Simulation summary

* CaInAlSe4 (I-4): DFT (r2SCAN) computed lowest direct bandgap 2.943 eV
* C22H12O4 (P-1): r2SCAN+rVV10 computed lowest direct bandgap 2.092 eV